Crystal, Symmetry, Case, Theory, Remark, Result
wurtzite AlN, P63mc, "neutral Al interstitial, 48-atom cell", GGA-PBE, -, net spin moment of the cell 1 μB; largest spin moment on one atom 0.036 μB
wurtzite carborundum, -, "neutral Si-site vacancy, 48-atom simulation cell", HSE06 hybrid DFT, -, net spin moment of the cell 2 μB; largest spin moment on one atom 0.340 μB
cesium hexafluorotitanate(IV), "P-3m1, No. 164", "O-for-F substitution, dopant: O, 8.33%", revTPSS, -, net spin moment of the cell 1 μB; largest spin moment on one atom 0.728 μB
cubic potassium trifluoromanganate, -, "Cs-for-K substitution, 1/8 substitution", GGA-PBEsol, -, net spin moment of the cell 0.000 μB; largest spin moment on one atom 4.369 μB
L10 NiCu, "P4/mmm, No. 123", "Pt-for-Cu substitution, 1/16 substitution", LAK, -, net spin moment of the cell 10.91 μB; largest spin moment on one atom 0.729 μB
hexagonal La2O3, P-3m1, "neutral La interstitial, 30-atom cell", HSE06 hybrid DFT, doubtful, net spin moment of the cell 0.000 μB; largest spin moment on one atom 0.000 μB
alpha-cristobalite silicon(IV) oxide, -, "neutral Si-site vacancy, 24-atom simulation cell", AM05, -, net spin moment of the cell 4 μB; largest spin moment on one atom 0.910 μB
ordered Ge1.5Si1.5N4, "R3, No. 146", "neutral Ge-site vacancy, 28-atom simulation cell", mBJ, -, net spin moment of the cell 4 μB; largest spin moment on one atom 0.589 μB
KMgP, "P4/nmm, No. 129", "Ba-for-K substitution, 1/8 substitution", r2SCAN meta-GGA, doubtful, net spin moment of the cell 0.000 μB; largest spin moment on one atom 0.000 μB
SnGe2N4, "P21/m, No. 11", "neutral Sn-site vacancy, 28-atom simulation cell", r2SCAN meta-GGA, -, net spin moment of the cell 4 μB; largest spin moment on one atom 0.649 μB
rock salt lead monotelluride, "Fm-3m, No. 225", "neutral Pb-site vacancy, 32-atom simulation cell", revPBE, doubtful, net spin moment of the cell 0.286 μB; largest spin moment on one atom 0.019 μB
TiSi3C4, P3m1, "neutral Ti interstitial, 32-atom cell", DFT-LDA, -, net spin moment of the cell 0.000 μB; largest spin moment on one atom 0.000 μB
chalcopyrite magnesium silicon nitride, -, "Al-for-Si substitution, dopant: Al, 25%", WC, -, net spin moment of the cell 1 μB; largest spin moment on one atom 0.076 μB
AlPb2TaO6, "Pmm2, No. 25", "F-for-O substitution (site 4 of 5), dopant: F, 8.33%", HSE06 hybrid DFT, doubtful, net spin moment of the cell 0.000 μB; largest spin moment on one atom 0.000 μB
NaCuO, I4/mmm, "Ni substituting for Cu, 1 in 12", GGA-PBEsol, doubtful, net spin moment of the cell 1 μB
Mo2Se3Te, P-3m1, "Sb substituting for Te, 1 in 6", DFT-LDA, doubtful, net spin moment of the cell 0.341 μB; largest spin moment on one atom 0.044 μB
Sc2InGaO6, "R3, No. 146", "Pb-for-Ga substitution, 1/4 substitution", r2SCAN meta-GGA, -, net spin moment of the cell 0.999 μB; largest spin moment on one atom 0.243 μB
Al4PAs2Sb, "Pmm2, No. 25", "neutral Sb-site vacancy, 32-atom simulation cell", r2SCAN meta-GGA, -, net spin moment of the cell 0.999 μB
In2GaP3, "P3m1, No. 156", "Pb-for-Ga substitution (site 1 of 2), 1/6 substitution", vdW-DF-cx, doubtful, net spin moment of the cell 0.109 μB; largest spin moment on one atom 0.022 μB
La2Ti2O7, Cmc21, "Ga substituting for Ti (site 2 of 2), 1 in 8", GGA-PBEsol, -, net spin moment of the cell 1 μB; largest spin moment on one atom 0.316 μB
CsHgSb, P63/mmc, "Ge substituting for Sb, 1 in 8", PBE0, doubtful, net spin moment of the cell 1 μB
BaAlBO3F2, "P-62c, No. 190", "La-for-Ba substitution, dopant: La, 16.7%", GGA-PBEsol, "doubtful: the moment doesn't fit the electron count, so bands are partly filled on this k-mesh", net spin moment of the cell 0.889 μB; largest spin moment on one atom 0.434 μB
CaY2Te2Se2, P2/m, "Bi substituting for Se, 1 in 8", GGA-PBE, -, net spin moment of the cell 1 μB; largest spin moment on one atom 0.636 μB
diamond-cubic germanium, -, "neutral interstitial Ge, 32-atom simulation cell", GGA-PBE, "doubtful: the moment doesn't fit the electron count, so bands are partly filled on this k-mesh", net spin moment of the cell 0.630 μB; largest spin moment on one atom 0.027 μB